First-principles data

| Formula | Symmetry | Theory | Elastic tensor component C$_{44}$ [GPa] | Elastic tensor component C$_{55}$ [GPa] | Elastic tensor component C$_{66}$ [GPa] | Elastic tensor component C$_{15}$ [GPa] | Elastic tensor component C$_{25}$ [GPa] | Elastic tensor component C$_{35}$ [GPa] |
|---|---|---|---|---|---|---|---|---|
| Ba$_{2}$PtIn$_{2}$ | C2/m, monoclinic | r2SCAN | 17.8 | 18.5 | 10.3 | -1.5 | 5.4 | -0.6 |